Crystal & Space group & Case & Theory & Remark & Result \\
\hline
cubic SiC2N4 & Pn-3m & +3.6% biaxial strain parallel to (111), zero out-of-plane strain & r2SCAN+rVV10 & - & median energy of optical transitions 6.495 eV; energy relative to the unstrained structure 36.01 meV/atom; direction-averaged in-plane stress σip (positive for tension) 7.601 GPa \\
tetragonal Pb2AlTaO6 & P4/mmm & at the lattice parameters of Pb2FeTaO6 & PBEsol & - & median energy of optical transitions 5.756 eV \\
Ruddlesden-Popper Ba2ZrO4 & - & +1% uniaxial strain parallel to [001] & WC & - & median energy of optical transitions 7.951 eV \\
orthorhombic SrTaNO2 & Pmc21 & - & r2SCAN & - & median energy of optical transitions 6.450 eV \\
cubic Cs3SF & Pm-3m & - & G0W0+BSE & - & median energy of optical transitions 6.717 eV \\
cubic PbSe & I-43m & - & PBEsol & - & median energy of optical transitions 4.105 eV \\
tetragonal AgBGeO4 & I-4 & - & SCAN & - & median energy of optical transitions 10.68 eV \\
tetragonal Ba2AgLiTe2F2 & P-4m2 & [001]–[100] shear strain: +4.5% & r2SCAN & - & median energy of optical transitions 5.323 eV; energy relative to the unstrained structure 4.498 meV/atom; τ 1.276 GPa \\
trigonal In3AlP2Sb2 & P3m1 & - & mTASK & - & median energy of optical transitions 4.602 eV \\
monoclinic Cu2B2S3Se & Pc & under uniaxial strain of +3% in the [100] direction, other dimensions fixed & PBEsol & - & median energy of optical transitions 4.870 eV; energy relative to the unstrained structure 8.164 meV/atom; uniaxial stress σ (positive in tension) 6.098 GPa \\
monoclinic Pb3Te2Br2 & C2/m & -1.5% biaxial strain parallel to (001) & r2SCAN & - & median energy of optical transitions 3.341 eV; energy relative to the unstrained structure 3.000 meV/atom; direction-averaged in-plane stress σip (positive for tension) -0.820 GPa \\
monoclinic MgZnGeO4 & Cm & at the lattice parameters of MgZnHfO4 & HSE06+BSE & doubtful: a control may not isolate what it is meant to, or may not be quite as described & median energy of optical transitions 7.623 eV \\
Li2SrGeSe4 & I-42m & - & GAM & - & median energy of optical transitions 5.435 eV \\
tetragonal perovskite SrSnO3 & - & -3.6% uniaxial strain parallel to [110] & rMS-RPBEl & - & median energy of optical transitions 9.301 eV \\
POCl3 & Pmn21 & at 1.5 GPa & G0W0+BSE & - & median energy of optical transitions 13.04 eV \\
β-HgS & - & +1.2% uniaxial strain parallel to [110] & HLE16 & - & median energy of optical transitions 3.812 eV \\
monoclinic SnSeO5 & C2/c & - & PBEsol & - & median energy of optical transitions 7.944 eV \\
hexagonal Sc2O3 & P63mc & under 12 GPa & PBEsol & - & median energy of optical transitions 6.908 eV \\
monoclinic TlRbK2Cl4 & P2/m & - & HSE06+BSE & - & median energy of optical transitions 7.029 eV \\
orthorhombic NaCd2InS4 & Amm2 & - & B1WC & - & median energy of optical transitions 6.532 eV \\
BaNiSe2O8 & R-3 & - & HSE06 & doubtful: the result may have an error that comes from the set-up or the analysis & median energy of optical transitions 13.12 eV \\
tetragonal Sr2Ca2AsBiO & I4mm & - & r2SCAN & - & median energy of optical transitions 4.117 eV \\
Zn2Cd2S2SeTe & Fmm2 & - & GAM & - & median energy of optical transitions 4.772 eV; ΔE relative to the C2 configuration 9.650 meV/atom \\
BaSrBi2O6 & Cm & - & MS1 & - & median energy of optical transitions 1.585 eV \\